Simulation summary

O6 Sn1 Ti2 [P321, trigonal] by DFT (r2SCAN) → elastic modulus 273 GPa
Sr5La19Bi3S29 [P1] by DFT (r2SCAN) → elastic modulus 82 GPa
Cs2 Mo3 Se3 Te3 W3 [P-6, hexagonal] by r2SCAN+rVV10 → elastic modulus 43 GPa